First-principles data

compound; space group; system; functional; result
NiO₂; C2/m, No. 12; -; Meep, on r²SCAN with the gap of HSE06; "WGP ER (λ = 365 nm) 46.0 dB; TM transmittance of the wire-grid polarizer at 365 nm 58 %"
two-layer pseudowollastonite (CaSiO₃); -; -; HSE06, on the structure from r²SCAN; HSE06 electronic dielectric constant 2.63
(011)-oriented Bi₂₄V₂O₄₁ surface; P222, No. 16; -; r²SCAN; surface energy per unit area 0.60 J m-2
SbS₂; P2₁/c, No. 14; -; r²SCAN+rVV10; "modulus of rigidity (G) 19 GPa; E 45 GPa"
Sn₂O₃; R3̄, No. 148; -; r²SCAN+rVV10; volume 16.8 Å³ per atom
HgGaAlSiAs₄; P4̄2₁m, No. 113; -; r²SCAN+rVV10; "volumetric mass density 5.61 g/cm3; decomposition energy (negative if stable) 25 meV/atom; cohesive energy 3.35 eV atom⁻¹"
OsIrAlSi₃; Aea2, No. 41; -; DD-r²SCANH with spin-orbit coupling; difference between the lowest direct and fundamental band gaps (E_dir − Eg) in DD-r2SCANH 0.22 eV
TaMnCo₆; Fm3̄m, No. 225; -; r²SCAN; bulk modulus K 192 GPa
Ti₃SiB₄; P6̄m2, No. 187; -; PBEsol; bulk modulus K 214 GPa
PtBi₆Te₂; P3̄m1, No. 164; -; HSE06, intrinsic part, bands filled at 300 K; "HSE06 SHC 669 ħ/e S/cm; HSE06 spin Hall conductivity with spin polarization parallel to the spin current 176 ħ/e S/cm"
Cu₂HgSiSe₂S₂; C2, No. 5; -; r²SCAN; "κph,a (300 K, r2SCAN BTE) 1.12 W m-1 K-1; κ_lat,b (300 K, BTE, r2SCAN) 1.35 W m-1 K-1; c-axis lattice thermal conductivity at room temperature from the Boltzmann transport equation with r2SCAN 1.51 W m-1 K-1; phonon mean free path at 50% cumulative lattice thermal conductivity at room temperature (BTE, r2SCAN) 56.2 nm; lattice contribution to the thermal conductivity at room temperature (directional average, single isotope per element, r2SCAN + BTE) 1.30 W m-1 K-1; four-phonon contribution to the total scattering rate of heat-carrying phonons at room temperature (BTE, r2SCAN) 24.6 %"
CaMg₅Ta₂O₂N₆; Cm, No. 8; spin polarisation off; r²SCAN; theoretical band gap 2.07 eV
BiCdTeI₃; P3m1, No. 156; -; HSE06; theoretical Eg (direct) 2.30 eV
K3VO4; Pnma; (310) surface; r²SCAN+U; surface energy per unit area 0.41 J m-2
K2Te2; Pbam; -; r²SCAN+rVV10 with independent particles and HSE06's gap, at long wavelengths; "static birefringence Δn (IPA) 0.925; long-wavelength refractive index (IPA) 2.56"
(0001)-oriented GaS surface; R3m, No. 160; -; r²SCAN+rVV10; surface energy per unit area 0.13 J m-2